Mo1 Se4 W1, isolated sheet by HSE06 hybrid DFT → CBM depth below vacuum 3.5 eV